We ran r²SCAN+D3(BJ)-ATM+SOC on a neutral C interstitial in Rh₂ZnIn₅ (P4₂/m) (pure-element reservoirs, 32-atom supercell) (remark: doubtful: it includes the strain energy of another functional's geometry) and found that its defect formation energy is 3.14 eV.

When a neutral Se-on-Pd antisite defect in PdBiSe (P3m1) (pure-element reservoirs, 27-atom supercell) is calculated with GGA-PBEsol, the defect formation energy is 0.56 eV.

We ran GGA-PBEsol on a neutral Ti vacancy in E-phase TiNiSi (pure-element reservoirs, 24-atom supercell) and found that its defect formation energy is 3.85 eV.

We ran MACE-MPA-0 (machine-learned potential) on a neutral Pt-on-Ge antisite defect (site 1 of 3) in Sr₂PtZn₃Ge₄ (P4̄m2) (pure-element reservoirs, 30-atom supercell) and found that its defect formation energy is -0.88 eV.

We ran HSE06 on a neutral Al vacancy (next to 1 As and 3 P) in In₄Al₃P₂As₅ (Cm) (pure-element reservoirs, 56-atom supercell) (remark: doubtful: it includes the strain energy of another functional's geometry) and found that its defect formation energy is 4.17 eV.

We ran rVV10 on a neutral Se-on-Pt antisite defect in TaPtSe₂Te₂ (P3̄m1) (pure-element reservoirs, 24-atom supercell) and found that its defect formation energy is 1.57 eV.

We ran r²SCAN on a neutral Cu vacancy (10-fold site) in MgCuAs (P3m1) (pure-element reservoirs, 54-atom supercell) and found that its defect formation energy is -0.53 eV.

When a neutral vanadium-on-Y antisite defect in scheelite-type YVO₄ (pure-element reservoirs, 24-atom supercell) is calculated with r²SCAN, the defect formation energy is 5.60 eV.

We ran r²SCAN on a neutral H interstitial in K₂MgCl₂I₂ (I4/mmm) (pure-element reservoirs, 35-atom supercell) and found that its defect formation energy is 2.23 eV.

We ran HSE06 on a neutral Sb-on-P antisite defect (site 1 of 2) in Al₆P₂As₃Sb (Pm) (pure-element reservoirs, 72-atom supercell) and found that its defect formation energy is 1.05 eV.

We ran AM05 on a neutral Ca self-interstitial in Ba₂Ca₂PBiO (I4mm) (pure-element reservoirs, 35-atom supercell) (remark: doubtful: it includes the strain energy of another functional's geometry) and found that its defect formation energy is 2.38 eV.

When a neutral Ag self-interstitial in Mg₅RhAg (P4/mmm) (pure-element reservoirs, 28-atom supercell) is calculated with mBEEF (remark: doubtful: it includes the strain energy of another functional's geometry), the defect formation energy is -0.89 eV.